Calculated properties

Crystal; Space group; Theory; Coherence length without defects in r2SCAN [nm]; London penetration depth without defects in r2SCAN [nm]; Product of λ and the phonons' mean square energy [meV²]; Logarithmic mean energy of the phonons that couple in r2SCAN [meV]
Ir2La6O; P21/c, no. 14; DFT-r2SCAN; 177; 158; 58; 7.6